{"compound": "tantalum nickel sulfide (Ta2NiS5)", "space_group": "#63", "system": "+1% (010) biaxial strain, out-of-plane dimension fixed", "method": "PBE+D3(BJ)", "energy relative to the unstrained cell [meV/atom]": 2.259, "mean in-plane stress, positive in tension [GPa]": 1.792}
{"compound": "CaBi2SnO6", "space_group": "#148", "system": "+1.5% (0001) biaxial strain, out-of-plane dimension fixed", "method": "GGA-PBE", "energy relative to the unstrained cell [meV/atom]": 3.774, "mean in-plane stress, positive in tension [GPa]": 2.684}
{"compound": "HfZrTi2Si4", "space_group": "#6", "system": "ε_[001] = -1.5%, uniaxial", "method": "PET-OMAD-S (machine-learned potential)", "energy relative to the unstrained cell [meV/atom]": 1.708, "uniaxial stress, positive in tension [GPa]": -2.409}
{"compound": "AgCuSe", "space_group": "Cmcm", "system": "+1.8% shear strain between [001] and [100]", "method": "MACE-MPA-0+D3(BJ) (machine-learned potential)", "energy relative to the unstrained cell [meV/atom]": 0.349, "shear stress [GPa]": 0.323}
{"compound": "W2SSeTe2", "space_group": "P3m1", "system": "+1.5% biaxial strain in the (0001) plane", "method": "LDA", "energy relative to the unstrained cell [meV/atom]": 6.148, "mean in-plane stress, positive in tension [GPa]": 3.114}
{"compound": "Ga3Te2Se", "system": "nanosheet, +4.5% equibiaxial in-plane strain", "method": "GGA-PBE", "energy relative to the unstrained cell [meV/atom]": 24.49, "mean in-plane stress, positive in tension [N/m]": 2.108}
{"compound": "Cd3Se2Te", "space_group": "#156", "system": "ε_[0001] = +2.25%, uniaxial", "method": "bond-order (force field)", "energy relative to the unstrained cell [meV/atom]": 2.741, "uniaxial stress, positive in tension [GPa]": 1.308}
{"compound": "BaSnF6", "space_group": "R-3", "system": "+1.5% biaxial strain in the (0001) plane, other dimensions held", "method": "GGA-PBE", "energy relative to the unstrained cell [meV/atom]": 1.455, "mean in-plane stress, positive in tension [GPa]": 1.116}
{"compound": "Ta3Zr2NbN3", "space_group": "#8", "system": "+1.5% (001) biaxial strain, out-of-plane dimension fixed", "method": "PET-OMat-S (machine-learned potential)", "energy relative to the unstrained cell [meV/atom]": 9.836, "mean in-plane stress, positive in tension [GPa]": 7.096}
{"compound": "Nowotny–Juza lithium zinc phosphide", "system": "ε_[110] = +1.5%, uniaxial", "method": "PET-MAD-S 1.6 (machine-learned potential)", "energy relative to the unstrained cell [meV/atom]": 1.516, "uniaxial stress, positive in tension [GPa]": 1.999}
{"compound": "Mg2ZnO3", "space_group": "#164", "system": "-2.4% (0001) biaxial strain, out-of-plane dimension fixed", "method": "r²SCAN", "energy relative to the unstrained cell [meV/atom]": 16.63, "mean in-plane stress, positive in tension [GPa]": -11.88}
{"compound": "Pt4GeV", "space_group": "P-6m2", "system": "-2.4% biaxial strain in the (0001) plane", "method": "MACE-MPA-0 (machine-learned potential)", "energy relative to the unstrained cell [meV/atom]": 18.98, "mean in-plane stress, positive in tension [GPa]": -8.231}
{"compound": "laitakarite (Bi4Se3)", "space_group": "R-3m", "system": "+3% biaxial strain in the (11-20) plane, other dimensions held", "method": "GFN1-xTB (tight binding)", "energy relative to the unstrained cell [meV/atom]": 22.05, "mean in-plane stress, positive in tension [GPa]": 3.590}
{"compound": "Rb2PdC2", "space_group": "#164", "system": "biaxial ε_∥ = -0.75%, (0001) plane", "method": "GGA-PBE", "energy relative to the unstrained cell [meV/atom]": 0.567, "mean in-plane stress, positive in tension [GPa]": -0.385}
{"compound": "Ta3NbO10", "space_group": "#38", "system": "ε_[100] = +0.5%, uniaxial", "method": "CHGNet 0.3.0 (machine-learned potential)", "energy relative to the unstrained cell [meV/atom]": 0.195, "uniaxial stress, positive in tension [GPa]": 0.672}
{"compound": "monoclinic NaOH", "space_group": "P21/m", "system": "+3% uniaxial strain along [010]", "method": "GGA-PBEsol", "energy relative to the unstrained cell [meV/atom]": 2.259, "uniaxial stress, positive in tension [GPa]": 2.328}